Compound, Symmetry, Functional, Result
cubic InNiRhTi, F-43m, r2SCAN, unscreened intraband plasma energy 1.56 eV; minimum unscreened plasma energy over polarizations 1.44 eV; energy of the lowest plasmon mode 13.85 eV; absorptance averaged over the solar spectrum in the opaque limit 46 %; visible light transmittance of a 10 nm film 25 %; mean interband ε″ (800–2500 nm) 39
rhombohedral IrNi2Sr, R-3m, r2SCAN, unscreened intraband plasma energy 3.47 eV; minimum unscreened plasma energy over polarizations 1.65 eV; energy of the lowest plasmon mode 7.50 eV; localised surface plasmon Q factor (−ε1/ε2) for 633 nm light 0.26; absorptance averaged over the solar spectrum in the opaque limit 46 %; visible light transmittance of a 10 nm film 26 %
rhombohedral AgPt2Rh, R-3m, r2SCAN, unscreened intraband plasma energy 6.50 eV; minimum unscreened plasma energy over polarizations 4.70 eV; localised surface plasmon Q factor (−ε1/ε2) for 633 nm light 0.81; absorptance averaged over the solar spectrum in the opaque limit 23 %; visible light transmittance of a 10 nm film 20 %; spectral width of the indefinite-permittivity range 0.00 eV
CaRuIn5, P4/mmm, r2SCAN, unscreened intraband plasma energy 4.37 eV; energy of the lowest plasmon mode 12.07 eV; localised surface plasmon Q factor (−ε1/ε2) for 633 nm light 0.16; absorptance averaged over the solar spectrum in the opaque limit 38 %; visible light transmittance of a 10 nm film 17 %; spectral width of the indefinite-permittivity range 0.00 eV
tetragonal Co3HfSc2, P4/mmm, r2SCAN, unscreened intraband plasma energy 4.56 eV; energy of the lowest plasmon mode 14.40 eV; absorptance averaged over the solar spectrum in the opaque limit 51 %; visible light transmittance of a 10 nm film 26 %; spectral width of the indefinite-permittivity range 0.00 eV; mean interband ε″ (800–2500 nm) 13
tetragonal Ag2Mg2Y, I4/mmm, r2SCAN, unscreened intraband plasma energy 6.20 eV; minimum unscreened plasma energy over polarizations 5.78 eV; energy of the lowest plasmon mode 10.36 eV; localised surface plasmon Q factor (−ε1/ε2) for 633 nm light 0.79; absorptance averaged over the solar spectrum in the opaque limit 27 %; visible light transmittance of a 10 nm film 36 %
tetragonal CLaRu2Zn2, P4/mmm, r2SCAN, unscreened intraband plasma energy 3.79 eV; minimum unscreened plasma energy over polarizations 3.12 eV; energy of the lowest plasmon mode 14.16 eV; absorptance averaged over the solar spectrum in the opaque limit 46 %; visible light transmittance of a 10 nm film 28 %; spectral width of the indefinite-permittivity range 0.00 eV
hexagonal As2Er2Ni, P6_3/mmc, r2SCAN, unscreened intraband plasma energy 2.14 eV; minimum unscreened plasma energy over polarizations 1.70 eV; energy of the lowest plasmon mode 0.56 eV; width of the transparency window above the plasmon 0.00 eV; absorptance averaged over the solar spectrum in the opaque limit 57 %; visible light transmittance of a 10 nm film 35 %
Ca2Pd4Ge3, Cmce, r2SCAN, unscreened intraband plasma energy 4.06 eV; minimum unscreened plasma energy over polarizations 3.92 eV; energy of the lowest plasmon mode 13.31 eV; localised surface plasmon Q factor (−ε1/ε2) for 633 nm light 0.58; absorptance averaged over the solar spectrum in the opaque limit 37 %; visible light transmittance of a 10 nm film 38 %
orthorhombic Au2Ba8Pd3, Cmmm, r2SCAN, unscreened intraband plasma energy 2.27 eV; minimum unscreened plasma energy over polarizations 2.14 eV; energy of the lowest plasmon mode 8.57 eV; localised surface plasmon Q factor (−ε1/ε2) for 633 nm light 0.26; absorptance averaged over the solar spectrum in the opaque limit 50 %; visible light transmittance of a 10 nm film 55 %
NiIr4, I4/m, r2SCAN, unscreened intraband plasma energy 5.64 eV; localised surface plasmon Q factor (−ε1/ε2) for 633 nm light 0.59; absorptance averaged over the solar spectrum in the opaque limit 23 %; visible light transmittance of a 10 nm film 8 %; spectral width of the indefinite-permittivity range 0.00 eV; mean interband ε″ (800–2500 nm) 97
monoclinic RuSc2Si2, C2/m, r2SCAN, unscreened intraband plasma energy 2.03 eV; minimum unscreened plasma energy over polarizations 1.62 eV; energy of the lowest plasmon mode 17.95 eV; absorptance averaged over the solar spectrum in the opaque limit 49 %; visible light transmittance of a 10 nm film 28 %; spectral width of the indefinite-permittivity range 0.00 eV
AlB2-type Si2Y, -, r2SCAN, unscreened intraband plasma energy 7.04 eV; minimum unscreened plasma energy over polarizations 5.28 eV; energy of the lowest plasmon mode 15.87 eV; localised surface plasmon Q factor (−ε1/ε2) for 633 nm light 0.85; absorptance averaged over the solar spectrum in the opaque limit 30 %; visible light transmittance of a 10 nm film 21 %
tetragonal B2Ca2Rh5Si, P4/mbm, r2SCAN, unscreened intraband plasma energy 3.22 eV; minimum unscreened plasma energy over polarizations 2.82 eV; energy of the lowest plasmon mode 14.14 eV; absorptance averaged over the solar spectrum in the opaque limit 50 %; visible light transmittance of a 10 nm film 31 %; spectral width of the indefinite-permittivity range 0.00 eV
MnRhPtGa, Pmmm, r2SCAN, unscreened intraband plasma energy 4.08 eV; minimum unscreened plasma energy over polarizations 3.19 eV; energy of the lowest plasmon mode 14.47 eV; absorptance averaged over the solar spectrum in the opaque limit 43 %; visible light transmittance of a 10 nm film 26 %; spectral width of the indefinite-permittivity range 0.00 eV
orthorhombic Hf3Mn, Immm, r2SCAN, unscreened intraband plasma energy 4.09 eV; minimum unscreened plasma energy over polarizations 3.67 eV; energy of the lowest plasmon mode 18.31 eV; absorptance averaged over the solar spectrum in the opaque limit 45 %; visible light transmittance of a 10 nm film 20 %; spectral width of the indefinite-permittivity range 0.00 eV
hexagonal Cu3Zn, P6_3/mmc, r2SCAN, unscreened intraband plasma energy 8.58 eV; minimum unscreened plasma energy over polarizations 8.05 eV; energy of the lowest plasmon mode 12.64 eV; localised surface plasmon Q factor (−ε1/ε2) for 633 nm light 2.2; absorptance averaged over the solar spectrum in the opaque limit 19 %; visible light transmittance of a 10 nm film 37 %
orthorhombic AlHf3In2PdPt2, Amm2, r2SCAN, unscreened intraband plasma energy 3.04 eV; minimum unscreened plasma energy over polarizations 0.85 eV; energy of the lowest plasmon mode 14.50 eV; absorptance averaged over the solar spectrum in the opaque limit 46 %; visible light transmittance of a 10 nm film 17 %; spectral width of the indefinite-permittivity range 0.41 eV
monoclinic As8CoRu3, P2/m, r2SCAN, unscreened intraband plasma energy 1.24 eV; minimum unscreened plasma energy over polarizations 0.55 eV; energy of the lowest plasmon mode 21.56 eV; interband threshold energy Eib 0.33 eV; absorptance averaged over the solar spectrum in the opaque limit 55 %; visible light transmittance of a 10 nm film 25 %
trigonal Nb3Sn2V4, P-3m1, r2SCAN, unscreened intraband plasma energy 1.50 eV; minimum unscreened plasma energy over polarizations 1.30 eV; energy of the lowest plasmon mode 19.14 eV; absorptance averaged over the solar spectrum in the opaque limit 44 %; visible light transmittance of a 10 nm film 14 %; spectral width of the indefinite-permittivity range 0.00 eV
Zr5Nb2, I4/mmm, r2SCAN, unscreened intraband plasma energy 5.19 eV; minimum unscreened plasma energy over polarizations 3.63 eV; energy of the lowest plasmon mode 17.79 eV; localised surface plasmon Q factor (−ε1/ε2) for 633 nm light 0.38; absorptance averaged over the solar spectrum in the opaque limit 34 %; visible light transmittance of a 10 nm film 27 %
Pd6Pt2Cu, C2/m, r2SCAN, unscreened intraband plasma energy 5.60 eV; minimum unscreened plasma energy over polarizations 4.97 eV; energy of the lowest plasmon mode 22.17 eV; localised surface plasmon Q factor (−ε1/ε2) for 633 nm light 1.1; absorptance averaged over the solar spectrum in the opaque limit 22 %; visible light transmittance of a 10 nm film 25 %
Pt7Sb, Fm-3m, r2SCAN, unscreened intraband plasma energy 3.76 eV; energy of the lowest plasmon mode 23.87 eV; localised surface plasmon Q factor (−ε1/ε2) for 633 nm light 0.14; absorptance averaged over the solar spectrum in the opaque limit 32 %; visible light transmittance of a 10 nm film 18 %; mean interband ε″ (800–2500 nm) 75
HfZrGe2Sb2, P4mm, r2SCAN, unscreened intraband plasma energy 4.52 eV; minimum unscreened plasma energy over polarizations 2.50 eV; energy of the lowest plasmon mode 17.53 eV; absorptance averaged over the solar spectrum in the opaque limit 49 %; visible light transmittance of a 10 nm film 21 %; spectral width of the indefinite-permittivity range 0.00 eV